DFT results

With r²SCAN+D3(BJ), we obtain for CuAgBr2 (#115) (remark: doubtful: it includes the strain energy of another functional's geometry) an energy of mixing from CuBr and AgBr in the F-43m structure of 4.955 meV/atom.